Within r2SCAN, AlGaTe3 in Cc is found to have a me* of 0.29 mₑ.